Computed values

BaSrHf2O6 [P4/mmm], [110], [001] shear strain component = +2.4% / r²SCAN / mean nearest-neighbour distance 2.226 angstrom / minimum distance from Hf to its nearest neighbors 2.040 angstrom / longest Hf–neighbour distance in the first coordination sphere 2.095 angstrom
TiVS3Se [P3m1], in the TiMoS3Se lattice / PBE+D3(BJ) / mean nearest-neighbour distance 2.408 angstrom / mean bond length between the V site and its 6 nearest neighbours 2.379 angstrom
Sb2SeTe2, 2D sheet, ε_biax = +1.5% in plane / GGA-PBEsol / mean nearest-neighbour distance 2.949 angstrom / separation of the outermost nuclei along the surface normal 7.115 angstrom / minimum distance from Sb to its nearest neighbors 2.817 angstrom / longest Sb–neighbour distance in the first coordination sphere 3.143 angstrom
MgSiAs2 [Pna2_1], in the MgSiP2 lattice / GGA-PBE / mean nearest-neighbour distance 2.348 angstrom / mean bond length between the As site and its 4 nearest neighbours 2.411 angstrom
Zr2Si [I4/mcm], in the Zr2Ga lattice / GGA-PBE / mean nearest-neighbour distance 2.821 angstrom / mean bond length between the Si site and its 10 nearest neighbours 2.841 angstrom
Sn4S4Se3Te [P3m1], +2% uniaxial strain along [11-20], other dimensions held / PBE+D3(BJ) / mean nearest-neighbour distance 2.670 angstrom / minimum distance from Se to its nearest neighbors 2.703 angstrom / longest Se–neighbour distance in the first coordination sphere 2.738 angstrom
SrSnF4 [P2_1] / GGA-PBE (remark: doubtful) / mean nearest-neighbour distance 2.284 angstrom
HfTa2C2Si [P3m1], [0001], [1-100] shear strain component = +4.5% / GGA-PBE / mean nearest-neighbour distance 2.278 angstrom / minimum distance from Si to its nearest neighbors 2.627 angstrom / longest Si–neighbour distance in the first coordination sphere 2.916 angstrom
HfZrCr4N6 [P3m1], in the HfZrTi4N6 lattice / GGA-PBEsol (remark: doubtful) / mean nearest-neighbour distance 2.059 angstrom / mean bond length between the Cr site and its 6 nearest neighbours 2.143 angstrom
Y2GaPb2As [Amm2], in the Y2GaSn2As lattice / GGA-PBE / mean nearest-neighbour distance 2.946 angstrom / mean bond length between the Pb site and its 10 nearest neighbours 3.176 angstrom
RbLi2CuO2 [I4mm], on the lattice of KLi2CuO2 / GGA-PBEsol / mean nearest-neighbour distance 2.023 angstrom / mean bond length between the Rb site and its 13 nearest neighbours 2.861 angstrom
K4CuAgP2 [C2/m], +1.5% biaxial strain in the (100) plane, other dimensions held / GGA-PBEsol / mean nearest-neighbour distance 2.818 angstrom / minimum distance from K to its nearest neighbors 3.352 angstrom / longest K–neighbour distance in the first coordination sphere 4.067 angstrom
VHfPTe2, 2D sheet / GGA-PBE / mean nearest-neighbour distance 2.605 angstrom / separation of the outermost nuclei along the surface normal 6.497 angstrom / lattice constant a 3.679 angstrom / lattice constant b 6.416 angstrom / mean bond length between the V site and its 6 nearest neighbours 2.627 angstrom
Pb3HfNb2O9 [Cmmm], +3% [010] uniaxial strain, lateral dimensions fixed / GGA-PBE / mean nearest-neighbour distance 2.225 angstrom / minimum distance from Nb to its nearest neighbors 2.042 angstrom / longest Nb–neighbour distance in the first coordination sphere 2.094 angstrom
SnPbBr4 [P2/m], +3.6% shear strain between [010] and [001] / rev-vdW-DF2 / mean nearest-neighbour distance 3.015 angstrom / minimum distance from Pb to its nearest neighbors 3.042 angstrom / longest Pb–neighbour distance in the first coordination sphere 3.067 angstrom
MoO2, 2D sheet / GGA-PBEsol / mean nearest-neighbour distance 2.024 angstrom / separation of the outermost nuclei along the surface normal 2.438 angstrom / lattice constant a 2.798 angstrom / mean bond length between the O site and its 3 nearest neighbours 2.024 angstrom
Y3Pd4 [R-3], +4.5% [0001] uniaxial strain, lateral dimensions fixed / r²SCAN / mean nearest-neighbour distance 2.873 angstrom / minimum distance from Y to its nearest neighbors 2.860 angstrom / longest Y–neighbour distance in the first coordination sphere 3.523 angstrom
YPO4 [I41/amd], on the lattice of ScPO4 / GGA-PBEsol / mean nearest-neighbour distance 1.624 angstrom / mean bond length between the Y site and its 8 nearest neighbours 2.227 angstrom
SnGe7SSe7 [Pm], +1.5% [001] uniaxial strain, lateral dimensions fixed / rVV10 / mean nearest-neighbour distance 2.611 angstrom / minimum distance from Se to its nearest neighbors 2.608 angstrom / longest Se–neighbour distance in the first coordination sphere 2.842 angstrom
AuSbPCl [P3m1], in the AuSbAsCl lattice / PBE+D3(BJ) / mean nearest-neighbour distance 2.484 angstrom / mean bond length between the P site and its 4 nearest neighbours 2.476 angstrom
Ca2TaTiO6 [Fm-3m], on the lattice of Sr2TaTiO6 / GGA-PBEsol / mean nearest-neighbour distance 2.140 angstrom / mean bond length between the Ca site and its 12 nearest neighbours 2.803 angstrom
LuTlPI [R3m], biaxially strained by -3.6% in the (0001) plane, cell otherwise fixed / PBE+D3(BJ) / mean nearest-neighbour distance 2.813 angstrom / minimum distance from Lu to its nearest neighbors 2.629 angstrom / longest Lu–neighbour distance in the first coordination sphere 2.629 angstrom
FeSi [P2_13], in the RuSi lattice / GGA-PBEsol / mean nearest-neighbour distance 2.341 angstrom / mean bond length between the Fe site and its 13 nearest neighbours 2.684 angstrom
ordered SnS0.5Se0.5 [R-3m], in the Ge2SSe lattice / GGA-PBEsol / mean nearest-neighbour distance 2.700 angstrom / mean bond length between the Sn site and its 6 nearest neighbours 2.723 angstrom
Ta3PtSi4 [Pm], biaxially strained by +2% in the (001) plane, cell otherwise fixed / GGA-PBEsol / mean nearest-neighbour distance 2.501 angstrom / minimum distance from Pt to its nearest neighbors 2.396 angstrom / longest Pt–neighbour distance in the first coordination sphere 2.418 angstrom
Pt4Ni4Ge3Si5 [Pm], +3.6% [010] uniaxial strain, lateral dimensions fixed / GGA-PBEsol / mean nearest-neighbour distance 2.372 angstrom / minimum distance from Ni to its nearest neighbors 2.310 angstrom / longest Ni–neighbour distance in the first coordination sphere 2.919 angstrom
LiAuTa2O6 [R3], on the lattice of LiAgTa2O6 / GGA-PBE / mean nearest-neighbour distance 2.009 angstrom / mean bond length between the Au site and its 3 nearest neighbours 2.319 angstrom
MgCd3Zn2O6 [P3m1], [11-20], [1-100] shear strain component = +1.12% / GGA-PBE / mean nearest-neighbour distance 2.061 angstrom / minimum distance from Cd to its nearest neighbors 2.183 angstrom / longest Cd–neighbour distance in the first coordination sphere 2.240 angstrom
CdZn3S2Se2 [Cmm2], +2.4% biaxial strain in the (100) plane, other dimensions held / GGA-PBE / mean nearest-neighbour distance 2.469 angstrom / minimum distance from Zn to its nearest neighbors 2.422 angstrom / longest Zn–neighbour distance in the first coordination sphere 2.523 angstrom
AlAsO4 [P3_121], in the AlPO4 lattice / GGA-PBEsol / mean nearest-neighbour distance 1.704 angstrom / mean bond length between the As site and its 4 nearest neighbours 1.695 angstrom
Mg2GaAl3O8 [Cm], +1.5% [010] uniaxial strain, lateral dimensions fixed / GGA-PBEsol / mean nearest-neighbour distance 1.912 angstrom / minimum distance from Al to its nearest neighbors 1.770 angstrom / longest Al–neighbour distance in the first coordination sphere 2.047 angstrom
NbSn2S3Se3 [P3m1], biaxially strained by -4.5% in the (0001) plane, cell otherwise fixed / PBE+D3(BJ) / mean nearest-neighbour distance 2.560 angstrom / minimum distance from Sn to its nearest neighbors 2.526 angstrom / longest Sn–neighbour distance in the first coordination sphere 2.625 angstrom